bare, unpassivated (110) NiAl, surface Ni atom (bonded to 6 Al and 3 Ni, and to C of the adsorbate; 0.2 Å below the adsorbate-free surface's top heavy atom) beside intact adsorbed CO2, coverage 1.08 per nm²; r²SCAN+rVV10 (remark: at best metastable, as a reacted form is lower); Ni-Al bond length (min) 2.38 angstrom; largest bond length d(Ni–Al) 2.62 angstrom; shortest Ni–Ni bond length 2.76 angstrom; largest bond length d(Ni–Ni) 2.80 angstrom; d(Ni–C_ads) 1.89 angstrom